Calculations on the neutral As_Al defect (site 3 of 5) in GaAl₅As₃Sb₃ in Pm (48-atom supercell, referenced to the pure elements) with vdW-DF3-opt2 (remark: doubtful: it includes the strain energy of another functional's geometry) yield an energy of formation of 2.0 eV.

With HISS, we obtain for a neutral Ge-on-Si antisite (site 1 of 3) in Sn7Ge6Si3 in Pm (32-atom cell) a calculated electronic gap between occupied and empty levels of 0.102 eV.

With hybrid DFT (HSE06), we obtain for intermetallic V₁₁Ru in Immm a density of states within about 0.4 eV of the Fermi energy of 1.029 states/eV per atom.

With hybrid DFT (HSE06), we obtain for the P_N defect (next to 3 Nb and 3 Ti) in zirconium titanium niobium nitride (ZrTiNb₂N₄) in P3m1 (site fraction 1/16) a density of states within about 0.4 eV of the Fermi energy of 0.216 states/eV per atom.

With DFT (r2SCAN), we obtain for BiSbOS₂ in Cmc2₁ an average Sb nearest-neighbor distance of 2.165 Å.

Calculations on the neutral Brᵢ defect in cesium rubidium bromide (Cs₃RbBr₄) in I4/mmm (32-atom supercell) with hybrid DFT (HSE06) yield a calculated largest energy gap near the Fermi level of 2.836 eV, a calculated electronic gap between occupied and empty levels of 1.387 eV, a M_tot per cell of 1 Bohr magnetons and a maximum local spin moment of 0.495 Bohr magnetons.

Calculations on a (11-20) film of lanthanum zirconium palladium antimonide (LaZrPd₂Sb₂) (thickness ≈ 9 Å, indices referred to the ordered cell, Ce substituted for the outermost La) with DFT (r2SCAN) yield a net spin moment of 0.3 Bohr magnetons per atom.

Calculations on the neutral V_N defect (next to 1 Nb, 1 Ta and 4 Zr) in zirconium tantalum niobium nitride (Zr₄TaNb₃N₈) in Amm2 (32-atom supercell, referenced to the pure elements) with DFT (r2SCAN) yield an energy of formation of 3.3 eV.

With GW (G0W0@r2SCAN), we obtain for the Tl_In defect (site 1 of 2) in monoclinic InVO₄ in C2/m (site fraction 1/4) a calculated largest energy gap near the Fermi level of 4.447 eV and a calculated electronic gap between occupied and empty levels of 4.447 eV.

Calculations on the (100) surface of KGeNO in Pca21 (5.7 Å film) with DFT (PBEsol) yield an electron affinity of 2.1 eV.

Calculations on the neutral Ag_In defect in intermetallic AgInGa₂ in P4/mmm (32-atom supercell) with vdW-DF3-opt1 yield a density of states within about 0.4 eV of the Fermi energy of 0.383 states/eV per atom.

With hybrid DFT (HSE06), we obtain for sodium silver sulfide (NaAg₃S₂) in Fd3̄m a calculated largest energy gap near the Fermi level of 1.959 eV and a calculated electronic gap between occupied and empty levels of 1.959 eV.

Calculations on Sb₄As₂Se₂S in C2/m with SevenNet-l3i5 (machine-learned potential) (remark: doubtful: it relaxed to a cell whose proportions differ from the given one's by over 8%) yield a B0 of 18 GPa.

With hybrid DFT (HSE06), we obtain for Cd3ZnS4 in R3m a length of lattice vector a of 4.074 Å, a lattice constant c of 40.19 Å, a crystallographic density Dx of 4.578 g cm⁻³, a mean nearest-neighbour (NN) spacing of 2.470 Å and a minimum atomic pair distance r_min of 2.341 Å.

Calculations on the (10-10) surface of CoAlF6 in R-3 (7.2 Å film) with HSEsol yield a calculated band gap of 3.0 eV.

With DFT (PBEsol), we obtain for the (10-10) surface of KCoCl3 in P63/mmc (17.7 Å film) a net spin moment of 0.6 Bohr magnetons per atom.